Computed values

Task: estimate the binary-encounter-Bethe (BEB) theory on Hartree-Fock orbitals with an ωB97M-V threshold result for gaseous c-C3F6O (name: hexafluoropropylene oxide).
Answer: maximum total electron-impact ionization cross section 10.3 Å²

Q: What does HISS give for H interstitial in low-density amorphous InGaZnO4 (5.53 g/cm³) (average over sites) (remark: a learned potential made the glass; not checked against measurements; some of its traps are shallow in r2SCAN, and may ionise in a larger cell)?
A: The ΔE(hydride → OH beside 2 trapped e⁻, q = -1) is -0.29 eV.

Task: estimate the a mean-field microkinetic model on rev-vdW-DF2 (worse than guessing on published processes) result for thermal ALD of NiSi on Ni/Si-terminated NiSi(111) from Ni(iPr-amd)2, then SiH3N(CH3)2 (doses: 10 Pa for 2 s then 100 Pa for 10 s, with 5 s purges, iPr-amd: N,N'-diisopropylacetamidinate) (remark: this model missed its lab check; growth from the precursor alone may be false; the precursor already loosens a ligand as it lands; the model has no sink for the precursor's carbon, so any that stays limits growth; no growth of NiSi, with solid Si3N4 favoured; that may be false, as this functional puts deposition too far uphill; not yet steady).
Answer: net areal density of Ni atoms added per cycle at 100 °C 0.00 atoms/nm² and net areal density of Si atoms added per cycle at 100 °C 0.0069 atoms/nm²

Q: What does HSE06 give for Al-substituted wurtzite Zn0.67Mg0.33O (cation-site fraction 8.33%) with compensating cation vacancies (cation-site fraction 4.17%) (stress-free, Zn26Mg16Al4O48 SQS supercell, one configuration) (remark: not checked against measurements)?
A: The k_t^2 is 16.1 %.

Q: What does RPBE//rev-vdW-DF2 give for acac* + CH3CH2OH* → Hacac* + CH3CH2O* on Rh(111) (Hacac: acetylacetone (enol), acac: acetylacetonate) (remark: not checked against measurements)?
A: The reaction energy E_rxn, non-interacting separate adsorbates is 0.04 eV.

Q: What does B3LYP-D4/C-PCM give for the first transition state in the aqueous cleavage of the Si-O bond of Si(OH)2F-OSi(OH)3 (a cluster model of SiO2) by HO2⁻ (keeping its O-O bond) (3 further explicit waters, etchant at 1 mol/L, associative path; at this point: Si-O forms)?
A: The Si–O_LG distance (LG: leaving group) is 1.634 angstrom, the magnitude of the imaginary wavenumber is 155 cm⁻¹, the length of the forming Si–O bond is 2.372 angstrom and the entering group–reaction centre–leaving group angle is 85 deg.

Task: estimate the scalar-relativistic CCSD(T) result for an isolated neutral Ne–Zn atom pair (lowest state found, E(AB) − E(A) − E(B)) (remark: not checked against measurements).
Answer: potential energy of interaction with the atoms 0.45 Å apart 807.8 eV, potential energy of interaction with the atoms 0.5 Å apart 591.2 eV, potential energy of interaction with the atoms 0.6 Å apart 337.9 eV, potential energy of interaction with the atoms 0.7 Å apart 205.9 eV, potential energy of interaction with the atoms 0.8 Å apart 129.5 eV and potential energy of interaction with the atoms 0.9 Å apart 79.40 eV

Task: estimate the r²SCAN-D4//ωB97X-D3(BJ) result for the gas-phase dissociative ionization e⁻ + iPrNH2 → CH3CH(CH2)NH2 + H⁺ + 2 e⁻ (parent molecule: isopropylamine).
Answer: 0 K thermochemical threshold energy 17.71 eV

Q: What does PBEsol give for a single Ir atom adsorbed on clean AlN(10-10) (unreacted adsorbed state) (remark: the same calculation in r2SCAN+rVV10 missed its lab check)?
A: The −E_ads, relative to the free atom (positive for stable adsorption) is 4.52 eV.

Q: What does rev-vdW-DF2 give for the reaction RuF5* + AlH3* → AlH3F* + RuF4* on the Al-terminated RuAl(100) surface?
A: The Ru-F bond length in the transition state (breaking bond) is 2.73 angstrom, the F-Al bond length in the transition state (forming bond) is 4.08 angstrom, the magnitude of the TS imaginary frequency with the slab atoms held fixed is 192 cm⁻¹, the net QTAIM charge on the adsorbate in the transition state is -3.59 e and the ZPVE correction to the forward barrier height is -0.03 eV.

Task: estimate the PBEsol result for off-center N on Mo's site in Mo3Si in Pm-3n (remark: not checked against measurements).
Answer: E_f − E_f,min for N sites, Mo-rich limit bounded by zero native defect formation energy 1.07 eV, E_f − E_f,min for N sites, Si-rich limit bounded by zero native defect formation energy 0.00 eV and formation energy relative to the most stable N site, at the midpoint of the chemical potential range 0.40 eV

Q: What does r²SCAN-D4//ωB97X-D3(BJ) give for the gas-phase reaction HfCpCl3 + SiH3OSiOSiH3 → Hf(SiCl(OSiH3)2)CpCl2 (second reactant: a molecular model of a twofold Si, which is a silylene; surface modeled: silica) (remark: not checked against measurements; another of the model's groups binds in the highest saddle, which may lie too low)?
A: The relative enthalpy ΔH of the singlet TS in step 1 of 2 at 298 K (separated reactants as zero) is -31.5 kJ/mol.

Task: estimate the r²SCAN+rVV10//rev-vdW-DF2 result for the reaction CCHCHCHO* + O* → CCHCHCO* + OH* on W(110) (remark: the same calculation in rev-vdW-DF2 missed its lab check).
Answer: E_a relative to separately adsorbed reactants 1.70 eV

Task: estimate the ωB97X-D3(BJ) result for the gas-phase addition TS for MoOCl3 + CH3OH → Mo(CH3O)(OH)Cl3 (doublet pathway).
Answer: magnitude of the imaginary wavenumber 1748 cm⁻¹, Hirshfeld fragment charge (first reactant) 0.01 e and total spin population on the atoms of the first reactant 0.95

Q: What does rev-vdW-DF2 give for Al(acac)I adsorbed on Al/Rh-terminated RhAl(110) (acac: acetylacetonate) (remark: a pose with a barely broken bond is lower; some starts fell apart, so it may be short-lived)?
A: The adsorbate net charge from Bader charge analysis is 0.68 e, the Δφ on adsorption at 1.01 nm² per adsorbate is -1.06 eV and the highest-frequency harmonic mode of the adsorbate is 3119 cm⁻¹.

Task: estimate the PBE0-D3(BJ)/SMD//B3LYP-D4 result for Si–O bond cleavage in Si(OSiH3)3-OH (SiO2 cluster model) by HF with H3PO4 in aqueous solution (reactants plus 3 explicit H2O, preformed etchant complex conc. 1 M, associative mechanism) (remark: this method missed its lab check).
Answer: ΔG of the product complex vs. separated reactants (25 °C) 25.1 kJ/mol

Task: estimate the CCSD(T)//ωB97X-D3(BJ) result for gaseous SnMe2Cl2 (name: dichlorodimethyltin) (remark: not checked against measurements).
Answer: vertical ionization energy 10.53 eV, adiabatic ionization energy (AIE) 9.84 eV, adiabatic electron affinity EA_ad 1.08 eV and vertical photodetachment energy of the anion 2.83 eV

Task: estimate the r2SCAN result for wurtzite-type GaN with zinc substituted on 16.7% and silicon on 16.7% of the cation sites (stress-free, Ga32Zn8Si8N48 SQS supercell, one configuration) (remark: not checked against measurements).
Answer: k_t^2 1.2 %

Q: What does HSE06 + Boltzmann transport with a constant mean free path give for hexagonal WC in P-6m2 (r2SCAN-relaxed structure) (remark: the same calculation in r2SCAN missed its lab check)?
A: The ordinary Hall coefficient for B ∥ a and ω_cτ ≪ 1 at 295 K (R_H < 0 for electrons) is 12.4 ×10⁻¹⁰ m³/C, the weak-field ordinary Hall constant at 295 K for a c-axis field (positive if hole-like) is 16.1 ×10⁻¹⁰ m³/C and the orientationally averaged weak-field ordinary Hall coefficient at 295 K is 13.6 ×10⁻¹⁰ m³/C.

Q: What does PBEsol ΔSCF on HSE06 geometries give for the mean line of the regular C atoms inside the 4H-SiC in a stack of model 2 of the polar SiO2/4H-SiC interfaces (remark: one small model of the interface)?
A: The C 1s binding energy relative to the 4H-SiC valence band maximum, calibrated to one measured line is 282.26 eV.

Task: estimate the r2SCAN result for NiAl (CsCl prototype), Σ3 (112)[1-10] symmetric tilt grain boundary, Si on Ni site (segregation site: most compressed Ni, boundary area per solute atom = 0.80 nm²) (remark: not checked against measurements).
Answer: energy of the segregated solute minus that of the solute on a substitutional site in bulk NiAl 0.13 eV

Q: What does HSE06 give for a H–O defect pair (H_i–O_F) in fluorite CaF2 (most stable configuration of each charge state) (remark: the pair may not be bound; not checked against measurements)?
A: The formation energy relative to the unstrained crystal at -1.5% hydrostatic volume strain, charge +2, Fermi energy at the valence band edge is 137 meV, the formation energy relative to the unstrained crystal at +1.5% hydrostatic volume strain, charge +2, Fermi energy at the valence band edge is -138 meV, the change in defect formation energy at -2% biaxial strain in the (001) plane, most favorable orientation, charge state +2, Fermi level at the VBM is 347 meV, the change in defect formation energy at +2% biaxial strain in the (001) plane, most favorable orientation, charge state +2, Fermi level at the VBM is -117 meV, the formation energy at -1% strain under [110] uniaxial stress relative to the unstrained crystal, charge state +2, energetically most favourable orientation, Fermi level at the valence band maximum is 36 meV and the formation energy at +1% strain under [110] uniaxial stress relative to the unstrained crystal, charge state +2, energetically most favourable orientation, Fermi level at the valence band maximum is -32 meV.

Q: What does PBEsol on HSE06 geometries give for a F–vacancy defect pair (F_i–V_Ge) in zincblende Si0.5Ge0.5 in F-43m (an ordered alloy, charge -1, spin 1, about Cs symmetry, nucleus: Si with 1 F at 1.63 Å and 3 Si at 2.34 Å, part of the defect, 4.12 Å from the atom with the most spin)?
A: The net unpaired spin inside the atomic Voronoi polyhedron is 0.005 electrons.

Task: estimate the LAK on r²SCAN geometries result for a Ga atom (bonded to 5 O at 1.83 to 2.11 Å) in amorphous InGaZnO_x (In/Ga/Zn molar ratio 10/1/1) (sample 2, generated by quenching, no defect introduced) (remark: such values missed their lab check; a learned potential made the glass).
Answer: ⁷¹Ga QCC (C_Q) 16.6 MHz

Task: estimate the r²SCAN+rVV10 result for the reaction O-H* + MoO2Cl2 → O-MoO2Cl* + HCl at a full inhibitor layer of 1,3-dimethylimidazol-2-ylidene (bound by IMe + H* → C5H9N2*; 0.7 per nm²) on a-SiO2 with a surface OH coverage of 4.1 per nm² (1.45 nm² surface unit cell) (remark: not checked against measurements; one patch of a glass that a learned potential made; the slab has a lower form).
Answer: transition-state energy relative to the separated reactants -0.23 eV, activation barrier relative to the adsorbed state 1.26 eV and energy change of reaction from isolated reactants to adsorbed products -0.33 eV

Q: What does transition-state theory on r²SCAN+rVV10 give for bis(cyclopentadienyl)dimethylhafnium adsorbed on a full inhibitor layer of (dimethylamino)trimethylsilane (bound by SiMe3(NMe2) + H* → SiC3H9* + C2H7N; 2.5 per nm²) on a-HfO2 with a surface OH coverage of 6.7 per nm² (A = 1.19 nm², P = 10 Pa) (remark: not checked against measurements; one patch of a glass that a learned potential made; with estimated vibrations)?
A: The log10(θ) at adsorption-desorption equilibrium for the intact molecule, 250 °C, reactions ignored is -7.5.

Q: What does r²SCAN with spin–orbit coupling give for LaOs2Si2 in I4/mmm (r2SCAN-relaxed structure)?
A: The product of bulk resistivity and electron mean free path for current along a, with constant mean free path is 22.3 ×10⁻¹⁶ Ω m², the ρλ along the c axis at constant λ is 10.6 ×10⁻¹⁶ Ω m² and the ρ×λ figure of merit (constant mean free path, from the isotropic average of the conductivity tensor) is 16.3 ×10⁻¹⁶ Ω m².

Q: What does PBE0-D3(BJ) give for gaseous Mg(mmp)2 (mmp: 1-methoxy-2-methyl-2-propoxo)?
A: The magnitude of the dipole moment is 2.98 D, the highest occupied molecular orbital (HOMO) energy is -6.37 eV, the calculated ε_LUMO − ε_HOMO is 6.04 eV, the ZPVE is 835.7 kJ/mol, the standard-state entropy at 298 K is 575 J/(mol K) and the strongest infrared absorption peak, harmonic wavenumber is 1147 cm⁻¹.

Task: estimate the r2SCAN result for an O atom (bonded to 2 In and 1 Ga; 3.10 Å from the defect) at interstitial H (charge -1; as H on metal; nearest metals In at 1.8 Å, Ga at 2.3 Å, Ga at 2.9 Å, In at 3.0 Å and Ga at 3.2 Å) in amorphous In-Ga oxide (In:Ga = 1:1) (remark: not checked against measurements; a learned potential made the glass; usually not the lowest form at this charge; without the cell's charged background, about 0.2 eV higher per unit of positive charge; with the core hole its sign may differ).
Answer: O 1s XPS binding energy shift (initial-state approximation) referenced to the mean of all O sites in the defect-free film -0.02 eV and ΔE_B(O 1s, initial state) with respect to the same site in the defect-free cell -0.13 eV

Task: estimate the scalar-relativistic r²SCAN result for an isolated neutral Cr–Os atom pair (energetically lowest electronic state obtained).
Answer: excitation energy from the lowest to the next electron configuration found at 0.7 Å 0.63 eV, excitation energy from the lowest to the next electron configuration found at 0.8 Å 0.90 eV, excitation energy from the lowest to the next electron configuration found at 0.9 Å 0.78 eV, excitation energy from the lowest to the next electron configuration found at 1 Å 0.43 eV, excitation energy from the lowest to the next electron configuration found at 1.1 Å 0.02 eV and excitation energy from the lowest to the next electron configuration found at 1.2 Å 0.12 eV

Q: What does harmonic transition-state theory on RPBE//rev-vdW-DF2 give for the reaction Mo(HN(CH3)2)(N(CH3)2)2(NH)* → Mo(N(CH3)2)2(NH)* + HN(CH3)2* on Mo/N-terminated β-Mo2N(001) (remark: the barrier may be too low, as DFT didn't follow the whole path)?
A: The log10(k_1/s⁻¹), forward step, T = 200 °C is 9.5, the log10(k_1/s⁻¹), forward step, T = 300 °C is 10.4, the log10(k_1/s⁻¹), forward step, T = 400 °C is 11.0 and the log10 of the backward rate constant in site⁻¹ s⁻¹ at 300 °C and unit coverages is 7.3.

Task: estimate the harmonic transition-state theory on optB88-vdW//rev-vdW-DF2 result for the decomposition of adsorbed SiHBr3 to adsorbed SiBr3 and adsorbed H on the silicon-terminated (10-11) face of hexagonal MoSi2 (remark: the same calculation in rev-vdW-DF2 missed its lab check on barriers; the surface itself rearranges; DFT didn't follow the whole path).
Answer: log10 of the backward rate constant in site⁻¹ s⁻¹ at 300 °C and unit coverages 3.7